formula, symmetry, system, method, remark, result, measured
ZrBe2, P42/mmc, -, DFT (r2SCAN), -, density 4.41 g/cm³; cohesive energy 4.57 eV/atom; states at Fermi level 0.83 per eV per atom, ZrBe2 (P6/mmm): density 4.429 g/cm³ (X-ray density)
sodium lutetium tungstate (NaLuW2O8), I-4, -, DFT (PBEsol), -, volume 12.2 Å³ per atom, -
KVOF3, Cmc21, -, r2SCAN+rVV10, -, largest atomic moment 0.73 μB; magnetisation 0.00 T; lead of parallel spins over the best other order -26 meV per magnetic atom, -
Mn3Bi2, Ibam, -, DFT (r2SCAN), -, largest atomic moment 4.32 μB; magnetisation 0.51 T; size of the spin polarisation at Fermi level 79 %, -
CrHS2, R3m, -, DFT (PBE), -, calculated least direct gap 0.93 eV, -
LuMgBC2, P4/nmm, -, DFT (r2SCAN), -, energy of formation -0.26 eV per atom, -
CdZnS2, P-4m2, -, r2SCAN+rVV10, the crystal is unstable, energy given off on taking up O2 3.99 eV per molecule, -
sodium lutetium fluoride (NaLuF4), I41/amd, -, hybrid DFT (HSE06), -, calculated least direct gap 9.06 eV, -
ZrTaS3, P6322, -, hybrid DFT (HSE06), -, calculated least direct gap 0.42 eV, -
Rb2KMoF6, Fm-3m, "gap: HSE06, wavelength: 589, thickness: 500", "r2SCAN with independent particles and HSE06's gap, at 589 nm", -, "refractive index at 589 nm, if that lies below the direct gap 1.48; birefringence at 589 nm, if that lies below the direct gap 0.000", -
KAc5Bi4S2, P-3m1, -, hybrid DFT (HSE06), -, calculated least direct gap 0.82 eV, -
Sc5Si3, P63/mcm, -, DFT (r2SCAN), -, density 3.27 g/cm³; energy above competing phases -90 meV/atom; cohesive energy 5.08 eV/atom; states at Fermi level 0.60 per eV per atom, density 3.3 g/cm³ (Mn5Si3 type)
Na2TiBr6, R-3, -, hybrid DFT (HSE06), -, calculated band gap 2.65 eV, -
VMn2Zn, Fm-3m, -, DFT (r2SCAN), -, volume 13.9 Å³ per atom, -
BeZr6Cl12, R-3, -, r2SCAN+rVV10, -, density 3.70 g/cm³; energy above competing phases -14 meV/atom; cohesive energy 4.88 eV/atom, -
Fe3CrO6, R-3, -, r2SCAN+U, -, volume 10.0 Å³ per atom, -
CrMnAs, R-3m, -, DFT (r2SCAN), -, largest atomic moment 3.95 μB; magnetisation 0.00 T; lead of parallel spins over the best other order -376 meV per magnetic atom, "CrMnAs (Cu2Sb type, P4/nmm): ordered moment 3.14 μB (for Mn, M(II) site, mainly Mn)"
Ti2Si, Fm-3m, -, DFT (PBE), -, net moment 0.14 μB per atom, -
Zn3Sn7, P-1, -, DFT (r2SCAN), -, volume 28.8 Å³ per atom, -
LuMnGa, P4/nmm, -, DFT (r2SCAN), -, density 8.53 g/cm³; cohesive energy 3.94 eV/atom; states at Fermi level 0.43 per eV per atom, -
YCuAs2, P4/nmm, no spin, DFT (r2SCAN), -, calculated band gap 0.00 eV, -
WMoB, Cmcm, (170) face, DFT (r2SCAN), -, work function 4.81 eV, -
CoNiB2, Pmc21, -, DFT (r2SCAN), -, largest atomic moment 0.72 μB; magnetisation 0.00 T; size of the spin polarisation at Fermi level 0.0 %; lead of parallel spins over the best other order -13 meV per magnetic atom, -
Y4Ag4O9, R3m, -, r2SCANh, -, band gap by r2SCANh 1.09 eV; excess of the least direct gap over the band gap by r2SCANh 0.08 eV, -
ilmenite-type cadmium metastannate, -, -, r2SCANh, -, volume 12.9 Å³ per atom, -
ScAuBe, P63/mmc, no spin, DFT (r2SCAN), -, bulk modulus 111 GPa, -
Ti3Ni7Al5, R3m, -, DFT (PBE), -, net moment 0.00 μB per atom, -
β-TiFeH, Pmma, "double counting: fixed, kelvin: 600", "PBEsol+DMFT at 600 K with a fixed double counting, paramagnetic", -, "paramagnet's gap by DMFT 0.0 eV; mass enhancement by DMFT 1.8; electronic heat capacity coefficient γ by DMFT, per formula unit 9.6 mJ/(mol K²); paramagnet's largest lasting local moment along one axis by DMFT 0.6 μB; largest instantaneous local moment along one axis by DMFT 1.78 μB", -
Mn4Fe11Ga5, P4/m, -, DFT (r2SCAN), -, largest atomic moment 3.13 μB; magnetisation 1.86 T; size of the spin polarisation at Fermi level 68 %; lead of parallel spins over the best other order 55 meV per magnetic atom, -
LiBe3BO5, P1, "ion: Li, by: vacancy", the learned potential PET-MAD (on structures that it relaxed and DFT didn't), -, "migration barrier for Li by vacancies, by a learned potential 2.04 eV", -
CaPb2OsO6, P21/c, -, r2SCAN+rVV10, -, volume 13.7 Å³ per atom, -
CsNb2O4, Pmc21, -, DFT (r2SCAN), -, energy of formation -2.56 eV per atom, -